Simulation summary

formula & case & method & remark & result \\
\hline
pristine Co(0001) & O atom (bonded to C, and to 2 Co of the surface) of intact adsorbed tBuCOOH, surface coverage 1.19 nm⁻² & PBEsol ΔSCF on r²SCAN+rVV10 geometries & its lab check passed, but had no case like this & O 1s binding energy (referenced to the Fermi level, calibrated to one measured line) 532.72 eV \\
a-HfO$_{2}$ functionalized with OH at 6.7 groups/nm² & surface O atom (bonded to Hf, and to Si of the adsorbate; accepting an H bond from O; level with the adsorbate-free surface's top heavy atom) beside reacted SiMe2Cl2 (split into C2H6ClSi (on O) and Cl (on Hf)), surface coverage 0.84 nm⁻² & HSE06 ΔSCF on r²SCAN+rVV10 geometries & its lab check passed, but had no case like this; one small patch, and a learned potential made the glass; other products may be lower & O 1s binding energy (referenced to the vacuum level of the adsorbate-free surface, calibrated to one measured line) 535.53 eV; ΔE$_{B}$(O 1s) relative to the substrate line 1.18 eV \\